The etch step *RuO + *Cl → RuOCl(g) (the Ru is an adatom, and takes Cl from the terrace) on Ru(0001) at a terrace loading of 4.0 Cl/nm² (1.01 nm² surface cell) was studied in RPBE//r2SCAN+rVV10 (remark: not checked against measurements; the product is barely a minimum), where its surface reaction energy before product desorption equals 0.39 eV.